Calculated properties

Within OFR2, Cu4Ge2Se3S3 [Pmm2, orthorhombic] (Pmm2 order with 50% unlike pairs) (remark: doubtful: it includes the strain energy of another functional's geometry) is found to have a total energy with respect to the Pmm2 configuration with 56% unlike-atom pairs of 61.56 meV atom⁻¹.